In experiments on FeB (Pnma), the formation enthalpy is -70 kJ/mol, or -0.363 eV/atom (approximate value).
Q: What does SevenNet-l3i5 (machine-learned potential) give for β-iron monoboride (space group Pnma, no. 62)?
A: The E_form is -0.43 eV atom⁻¹.

In the lab, FeSe (P4/nmm) shows a formation enthalpy of -75.3 kJ/mol, or -0.39 eV/atom (298 K).
Task: estimate the rev-vdW-DF2 result for iron monoselenide (space group P4/nmm, no. 129) (remark: doubtful).
Answer: E_form -0.28 eV atom⁻¹

Q: What does PBEsol give for Mg2PdZn (space group P4/mmm, no. 123)?
A: The E_form is -0.41 eV atom⁻¹.

Task: estimate the RPBE result for NbMo (space group Pm-3m) (remark: doubtful: it includes the strain energy of another functional's geometry).
Answer: E_form -0.12 eV atom⁻¹

Task: estimate the SCAN result for baddeleyite-type TaNO (remark: doubtful: it includes the strain energy of another functional's geometry).
Answer: E_form -2.15 eV atom⁻¹

Q: What does SevenNet-l3i5 (machine-learned potential) give for YNi2Rh3 (space group Cmmm, no. 65)?
A: The E_form is -0.33 eV atom⁻¹.

Task: estimate the vdW-DF-C09 result for LaAl2Ge2 (space group P-3m1, no. 164).
Answer: E_form -0.50 eV atom⁻¹

Task: estimate the rSCAN result for Si3Ge2Sn (space group Cm, no. 8) (remark: doubtful: it includes the strain energy of another functional's geometry).
Answer: E_form 0.10 eV atom⁻¹

Q: What does PBE+D3(BJ) give for InGaSeTe (space group P3m1)?
A: The E_form is -0.36 eV atom⁻¹.

Task: estimate the PET-OMAD-S (machine-learned potential) result for magnesium tin nitride (space group P3m1, no. 156).
Answer: E_form -0.35 eV atom⁻¹

Task: estimate the PBEsol result for In2AlBP4 (space group Cm, no. 8).
Answer: E_form -0.11 eV atom⁻¹

Q: What does WC give for lithium cobalt(II) phosphate (space group I-4, no. 82) (remark: doubtful: it includes the strain energy of another functional's geometry)?
A: The E_form is -1.84 eV atom⁻¹.

Q: What does LDA give for CoNiGeSi (space group P21, no. 4) (remark: doubtful: it includes the strain energy of another functional's geometry)?
A: The E_form is -0.40 eV atom⁻¹.

Q: What does PBE give for ordered ScIn0.5Al0.5O3 (space group R3, no. 146)?
A: The E_form is -2.84 eV atom⁻¹.

Q: What does PET-OMAD-S (machine-learned potential) give for a sheet of Ti3GeS4Se4?
A: The E_form is -0.95 eV atom⁻¹.

Task: estimate the MACE-MPA-0+D3(BJ) (machine-learned potential) result for Bi4SSeTe4 (space group C2/m).
Answer: E_form -0.34 eV atom⁻¹

Q: What does PBE give for ScInAlBP4 (space group Cm) (remark: doubtful: it includes the strain energy of another functional's geometry)?
A: The E_form is -0.31 eV atom⁻¹.

Q: What does MACE-MPA-0 (machine-learned potential) give for CrFeSeTe (space group P3m1, no. 156)?
A: The E_form is -0.05 eV atom⁻¹.

Q: What does PBE give for silver pertechnetate (space group I41/a, no. 88) (remark: doubtful: it includes the strain energy of another functional's geometry)?
A: The E_form is -1.05 eV atom⁻¹.

Task: estimate the MACE-MPA-0+D3(BJ) (machine-learned potential) result for NaSnN (space group P63mc, no. 186).
Answer: E_form -0.25 eV atom⁻¹

Q: What does PET-OMat-S (machine-learned potential) give for Mn2Co3Ni3 (space group P-4m2, no. 115)?
A: The E_form is -0.02 eV atom⁻¹.

Task: estimate the rSCAN result for a 2D slab of In5GaTe3Se3 (remark: doubtful: it includes the strain energy of another functional's geometry).
Answer: E_form -0.55 eV atom⁻¹

Q: What does PET-OMat-S+D3(BJ) (machine-learned potential) give for a 2D slab of ordered GaTe0.5Se0.25S0.25 (space group Cm, no. 8) (thickness 1 layer)?
A: The E_form is -0.39 eV atom⁻¹.

Task: estimate the MACE-MPA-0 (machine-learned potential) result for MgLuLi2 (space group Fm-3m, no. 225).
Answer: E_form 0.07 eV atom⁻¹

Q: What does PBEsol give for Li3YBi2 (space group P-3m1) (remark: doubtful: it includes the strain energy of another functional's geometry)?
A: The E_form is -0.70 eV atom⁻¹.

Task: estimate the r²SCAN result for B11 ZrAg (space group P4/nmm) (remark: doubtful: it includes the strain energy of another functional's geometry).
Answer: E_form -0.12 eV atom⁻¹

Task: estimate the PBE result for ordered MnSi0.5Ge0.5 (space group P21, no. 4) (remark: doubtful: it includes the strain energy of another functional's geometry).
Answer: E_form -0.22 eV atom⁻¹

Task: estimate the PBEsol result for In2Si2O7 (space group C2/m) (remark: doubtful: it includes the strain energy of another functional's geometry).
Answer: E_form -2.27 eV atom⁻¹

Task: estimate the PET-OMat-S (machine-learned potential) result for ThIrCd (space group P-62m).
Answer: E_form -0.62 eV atom⁻¹

Q: What does PBE give for Pb4S3Te (space group C2/m)?
A: The E_form is -0.49 eV atom⁻¹.

Q: What does PET-OMat-S (machine-learned potential) give for In8Ga4PNSb10 (space group P3m1, no. 156)?
A: The E_form is -0.03 eV atom⁻¹.

Q: What does PBE give for GeSc2Se2Te2 (space group Imm2, no. 44) (remark: doubtful: it includes the strain energy of another functional's geometry)?
A: The E_form is -0.96 eV atom⁻¹.